tetragonal AlInAs2(100) [zincblende (110)] with a tetragonal AlInP2(112) [zincblende (110)] overlayer, lattice match 4 by r²SCAN+rVV10 with dielectric-dependent hybrid r²SCAN band edges (remark: not checked against measurements) => valence offset (film less substrate) -0.58 eV, conduction offset (film less substrate) 0.20 eV
cubic strontium titanate (100) with a tetragonal Cu2HgSiTe4(001) overlayer by r²SCAN+rVV10 with HSE06 band edges => valence offset (film less substrate) 1.70 eV, conduction offset (film less substrate) -0.94 eV